DFT results

Task: estimate the r2SCAN meta-GGA result for tetragonal Al2CO (aluminium monoxycarbide) (space group No. 115).
Answer: atomic volume 11.1 Å³ per atom

Q: What does DFT (PBEsol) give for trigonal SrCa2Sb2 (space group No. 164)?
A: The atomic volume is 35.0 Å³ per atom.

Task: estimate the r2SCAN meta-GGA result for rhombohedral LuIrF6 (space group No. 148).
Answer: atomic volume 14.5 Å³ per atom

Task: estimate the HSE06 hybrid DFT result for rhombohedral Nb2GaC (niobium gallium carbide) (space group No. 160).
Answer: atomic volume 14.2 Å³ per atom

Q: What does r²SCAN+D3(BJ) give for monoclinic Ga4Te3Se (space group No. 6)?
A: The atomic volume is 29.0 Å³ per atom.

Q: What does MACE-MPA-0 (machine-learned potential) give for monoclinic RhInO4 (space group No. 14)?
A: The atomic volume is 12.2 Å³ per atom.

Q: What does DFT (PBEsol) give for BaPd2Sn (space group R-3m)?
A: The atomic volume is 25.1 Å³ per atom.

Q: What does CHGNet 0.3.0 (machine-learned potential) give for FeCo2Sb (space group I4/mmm) (-1.5% biaxial strain in the (001) plane)?
A: The atomic volume is 13.3 Å³ per atom.

Task: estimate the r²SCAN-L result for tetragonal PtNiCuAl3 (space group No. 99).
Answer: atomic volume 13.1 Å³ per atom

Q: What does r2SCAN meta-GGA give for rhombohedral NaLaIn2I6 (space group No. 146)?
A: The atomic volume is 45.5 Å³ per atom.

Task: estimate the optB88-vdW result for monoclinic In3SeS (space group No. 10).
Answer: atomic volume 26.7 Å³ per atom

Q: What does EAM (force field) give for ZrPd (space group P4/nmm) (remark: doubtful: it relaxed to a cell whose proportions differ from the given one's by over 8%)?
A: The atomic volume is 19.4 Å³ per atom.